Computed values

MoO2Br2 in Cc, +1.5% shear strain between [001] and [010] by DFT (r2SCAN) => hole effective mass mh* harmonically averaged over directions 1.398 m_0